{"formula": "Ru8PbB9", "sg": "Cc", "case": "middle impurity pair", "xc": "GGA-PBEsol", "density of electronic states g(E) within roughly 0.4 eV on either side of the Fermi level [states/eV per atom]": 0.286}
{"formula": "Hf2Zr2C3", "sg": "P-1", "case": "oxygen on the carbon site (OC) (next to 3 Hf and 3 Zr), on 1 of 12 sublattice sites", "xc": "vdW-DF3-opt1", "density of electronic states g(E) within roughly 0.4 eV on either side of the Fermi level [states/eV per atom]": 0.359}
{"formula": "Sr2ZrSnO6", "sg": "P21/c", "xc": "HSE", "minimum nearest-neighbour distance [Å]": 2.059}
{"formula": "AgSeF5", "sg": "Cc", "case": "neutral selenium on the silver site (SeAg), 28-atom supercell, referenced to the pure elements", "xc": "GGA-PBEsol", "formation energy E_f [eV]": 2.5}